Computed values

crystal  symmetry  case  method  remark  surface energy [J/m²]
ordered In0.5Ga0.5As0.5Sb0.5(11-20) slab  R3m  film 6.6 angstroms in thickness  PW91  doubtful: it includes the strain energy of another functional's geometry  0.47
ordered In0.5Ga0.5As(11-20) slab  P3m1  film 8.3 angstroms in thickness  r2SCAN meta-GGA  -  0.49
ordered CuIn0.5Al0.5Se2(11-20) slab  P-3m1  film 9.9 angstroms in thickness  GGA-PBE  -  0.17
CrFeCoSi(110) slab  F-43m  film 6.0 angstroms in thickness  PET-OMat-S (machine-learned potential)  -  2.09